Calculated properties

Within r²SCAN, GeSi7C2 [R3m, No. 160] (2 GPa) is found to have a DOS within ~0.2 eV of EF of 0.074 states/eV per atom.
HfRh2Zn [Fm-3m] was studied in r²SCAN, where its DOS within ~0.2 eV of EF equals 0.188 states/eV per atom, its mean Fermi velocity ⟨vF⟩ equals 4.716 10⁵ m/s, its unscreened plasma energy averaged over polarisation directions equals 2.837 eV and its direction-averaged ρλ equals 38.30 10⁻¹⁶ Ω m².
PdPtAgGa [I4/mmm, No. 139] was studied in HISS, where its DOS within ~0.2 eV of EF equals 0.205 states/eV per atom.
Hf2GaN [P63/mmc, No. 194] (+1.5% [1-100] uniaxial strain, lateral dimensions fixed) was studied in GAM (remark: doubtful), where its DOS within ~0.2 eV of EF equals 0.330 states/eV per atom.
Within HSE12s, Zr3S4Te2 [P3m1, No. 156] (-3% (0001) biaxial strain) is found to have a DOS within ~0.2 eV of EF of 0.221 states/eV per atom.
NiRu3 [C2/m, No. 12] was studied in r²SCAN, where its DOS within ~0.2 eV of EF equals 1.135 states/eV per atom and its mean Fermi velocity ⟨vF⟩ equals 4.042 10⁵ m/s.
Within HSE, AuIn2 [I4/mcm] is found to have a DOS within ~0.2 eV of EF of 0.297 states/eV per atom.
Within AM05, Ba2FeAgO6 [Fm-3m, No. 225] (remark: not the ground state) is found to have a DOS within ~0.2 eV of EF of 0.590 states/eV per atom, a spin polarization near the Fermi level of -38.21 % and a maximum atom-resolved spin moment of 2.411 μB.
Within r²SCAN, Au2In [I4/mmm, No. 139] (lattice parameters set to Au2Al values) is found to have a DOS within ~0.2 eV of EF of 0.223 states/eV per atom and a mean Fermi velocity ⟨vF⟩ of 13.10 10⁵ m/s.
ZnCuAl [Ama2, No. 40] was studied in rev-vdW-DF2, where its DOS within ~0.2 eV of EF equals 0.156 states/eV per atom.
Within GGA-PBEsol, CoNiCu2 [I-4m2, No. 119] is found to have a DOS within ~0.2 eV of EF of 1.226 states/eV per atom, a mean Fermi velocity ⟨vF⟩ of 2.134 10⁵ m/s, a spin polarization near the Fermi level of -72.17 %, a VRH shear modulus G of 77.46 GPa, an aggregate Young's modulus Y (VRH) of 205.6 GPa and an elastic modulus C11 of 252.1 GPa.
Within AM05, TiIr [Cmcm, No. 63] (lattice parameters set to VIr values) is found to have a DOS within ~0.2 eV of EF of 0.835 states/eV per atom.
V3Fe [Pm-3n] was studied in AM05, where its DOS within ~0.2 eV of EF equals 0.791 states/eV per atom.
Within DFT-LDA, ZrMoAl6 [P4/mmm] is found to have a DOS within ~0.2 eV of EF of 0.439 states/eV per atom.
Within r²SCAN+SOC, Sn2CGe [P63mc, No. 186] (-1.2% (10-10) biaxial strain) is found to have a DOS within ~0.2 eV of EF of 0.151 states/eV per atom, an energy relative to the unstrained structure of 3.144 meV atom⁻¹ and a direction-averaged in-plane stress σip (positive for tension) of -1.974 GPa.
Ni2In3 [P-3m1, No. 164] was studied in M06-SX, where its DOS within ~0.2 eV of EF equals 0.238 states/eV per atom.